First-principles data

1. Cs2NaFeF6(111) surface (Fm-3m), differently terminated: DFT (r2SCAN) (remark: may be polar) surface energy 0.66 J/m2
2. BaSnGeSbAs (R3m): hybrid DFT (HSE06) theoretical band gap 0.20 eV
3. IrSi2 (P4/mmm): r2SCAN+rVV10 volume 14.9 Å³/atom
4. V2WO8 (Cmm2): r2SCAN+rVV10 density 4.91 g/cm³, energy above competing phases 41 meV/atom, cohesive energy 6.13 eV/atom
5. Th3PoO8 (Pm-3m): hybrid DFT (HSE06) theoretical band gap 3.56 eV
6. TeS2 (P-3m1): HSE06+D3 volume 22.9 Å³/atom
7. Bi6RuO12 (P-1): DFT (r2SCAN) shear modulus 25 GPa, Young's modulus 69 GPa
8. germanium monosulfide (C2/m), start: HSE06: G0W0 from HSE06 with spin-orbit coupling margin of the class by G0W0 0.60 eV, inversion energy by G0W0 (negative if inverted) 0.60 eV
9. Sc4O2S3 (P63/mmc): r2SCAN+rVV10 volume 15.4 Å³/atom
10. Sr4BeSi3B2O14 (P1): DFT (r2SCAN) shear modulus 68 GPa, Young's modulus 173 GPa
11. V3BN (Cmcm): DFT (r2SCAN) shear modulus 154 GPa, Young's modulus 383 GPa
12. Cs4TlPb2BiO6 (P21), temperature: 300: Boltzmann equation in r2SCAN mean lattice thermal conductivity in r2SCAN at 300 K 0.59 W/(m K), lattice thermal conductivity in its worst direction at 300 K by the Boltzmann equation in r2SCAN 0.53 W/(m K), ratio of the best direction's lattice thermal conductivity to the worst's at 300 K by the Boltzmann equation in r2SCAN 1.24, mean width of the phonons, as a share of their frequency, at 300 K by the Boltzmann equation in r2SCAN 7.97 %, share of the lattice thermal conductivity that is tunnelling between modes at 300 K by the Boltzmann equation in r2SCAN 31.72 %
13. Sc14TiS18 (C2/m): DFT (r2SCAN) shear modulus 59 GPa, Young's modulus 144 GPa
14. Ge4O3F9 (R3): r2SCAN+rVV10 density 4.13 g/cm³, cohesive energy 4.25 eV/atom
15. Ba2SrCa2Ge2N6 (C2/m): DFT (r2SCAN) volume 17.7 Å³/atom
16. monoclinic Dy2O3 (C2/m): DFT (r2SCAN) lattice thermal conductivity in its best direction at 300 K by the Boltzmann equation in r2SCAN 4.64 W/(m K)